DFT results

compound  space group  theory  remark  result
Ti4Cr9  No. 166  r²SCAN  -  largest on-site spin moment (sphere-integrated) 1.66 μ_B
CsPmCdSe3  No. 63  r2SCAN+rVV10  -  nearest-neighbour bond length d(Cd–Se) 2.60 angstrom; nearest-neighbour bond length d(Pm–Se) 2.97 angstrom; nearest-neighbour bond length d(Cs–Se) 3.60 angstrom
TiRhPd  No. 194  r²SCAN  -  Ti 3d contribution to N(EF) in states per eV per Ti atom 1.29; Rh 4d contribution to N(EF) in states per eV per Rh atom 0.46; Pd 4d contribution to N(EF) in states per eV per Pd atom 0.31
Y3TeO7  Cmcm  r²SCAN  -  mean Bader effective charge QB of Y 2.26 e; mean Bader effective charge QB of Te 2.86 e; mean Bader effective charge QB of O -1.38 e
Ba4CaCu2O6(CO3)  No. 38  r2SCAN+SOC  Its Cu is formally divalent, but has no moment here. Opposed spins weren't tried, and may lie lower and have a far wider gap, so this state and its values may be false  valence-band spin-splitting energy 5 meV; valence-band spin-splitting constant 0.06 eV Å; conduction-band spin splitting 0.00 meV
Na2LiRhO4  No. 10  r²SCAN  -  energy separation to the next valence band of the same spin 0.00 eV
Hf2Pd2AlSb  No. 122  r²SCAN  -  effective mass of conduction electrons within the a–b plane 0.47 m_0; effective electron mass in the c direction 1.0 m_0
Y3CuAl2  No. 123  r²SCAN  -  Y 4d contribution to N(EF) in states per eV per Y atom 0.78; Cu 3d contribution to N(EF) in states per eV per Cu atom 0.18; Al 3p contribution to N(EF) in states per eV per Al atom 0.28
YAg8Ga4  No. 139  r²SCAN  -  interband imaginary permittivity ε″ at 0.5 eV 97; interband imaginary permittivity ε″ at 0.75 eV 53; interband imaginary permittivity ε″ at 1 eV 46; interband imaginary permittivity ε″ at 1.25 eV 40; interband imaginary permittivity ε″ at 1.5 eV 30; interband imaginary permittivity ε″ at 2 eV 19
Ba5RhAg2  C2/c  r²SCAN  -  heat of formation -0.20 eV/atom
La4NiAg  No. 11  r²SCAN  -  heat of formation -0.18 eV/atom
Au3GeSb  No. 12  r²SCAN  -  Au 5d contribution to N(EF) in states per eV per Au atom 0.096; Ge 4s contribution to N(EF) in states per eV per Ge atom 0.058; Ge 4p contribution to N(EF) in states per eV per Ge atom 0.36; Sb 5s contribution to N(EF) in states per eV per Sb atom 0.044; Sb 5p contribution to N(EF) in states per eV per Sb atom 0.47
KNO2 (potassium nitrite)  No. 14  r²SCAN  -  nearest-neighbour bond length d(N–O) 1.26 angstrom; nearest-neighbour bond length d(K–O) 2.75 angstrom
Pd3ZnAl2  No. 123  r²SCAN  -  interband imaginary permittivity ε″ at 0.5 eV 74; interband imaginary permittivity ε″ at 0.75 eV 21; interband imaginary permittivity ε″ at 1 eV 9.0; interband imaginary permittivity ε″ at 1.25 eV 4.3; interband imaginary permittivity ε″ at 1.5 eV 2.6; interband imaginary permittivity ε″ at 2 eV 2.4
Ti5WRh4  No. 123  r²SCAN  -  mean Bader effective charge QB of Ti 1.39 e; mean Bader effective charge QB of W -1.22 e; mean Bader effective charge QB of Rh -1.44 e
Mg7Al22O40  No. 8  r²SCAN  -  bulk modulus B0 203 GPa